First-principles data

Within HSE06 ΔSCF on r2SCAN+rVV10 geometries, a Hf atom (in C6H17HfN2O; bonded to O and 2 N, and to 3 O of the surface) of the adsorbed product of the step O-Hf(NEtMe)3* + H2O → O-Hf(NEtMe)2(OH)* + HNEtMe (earlier: Hf(NEtMe)4 binds at O-H and loses NEtMe as HNEtMe) on amorphous HfO2 surface at a coverage of 6.7 OH per nm² (at a coverage of 0.84/nm²) (remark: its lab check passed, but had no case like this; one small patch, and a learned potential made the glass; its calibration, in a metal, may not carry over; the product may have lower forms; less sure for a transition metal in a compound) is found to have a Hf 4f7/2 core ionization energy (relative to the vacuum level of the surface with no adsorbate, calibrated using one experimental peak) of 19.90 eV.

The reaction Si* + 4 CH3SH(g) → Si vacancy holding 4 H + Si(SCH3)4(g) at a top Si atom (originally bonded to 4 O) on amorphous SiO2 with 1.4 free OH per nm² (1.45 nm² cell) was studied in rev-vdW-DF2//r2SCAN+rVV10 (remark: r2SCAN+rVV10 missed its lab check on which materials etch; a state may be metastable; another Si also takes a fifth neighbour, which the equation doesn't show; one patch of a glass that a learned potential made; the site is in a strained three-membered ring; the surface is metastable, as it has a lower form), where its ΔE_rxn per atom removed (overall reaction) equals -0.82 eV.